The (110) facet of Ru2CoCuAl4 [P4mm, No. 99] (t_film = 4.2 Å) was studied in LDA+SOC (remark: doubtful), where its net spin moment equals 0.0 μB per atom.

A strontium-for-lanthanum substitution in LaBi2AlO6 [R3, No. 146] (1/4 substitution) was studied in vdW-DF, where its calculated largest energy gap near the Fermi level equals 2.311 eV and its calculated gap between the highest occupied and lowest unoccupied levels equals 0.196 eV.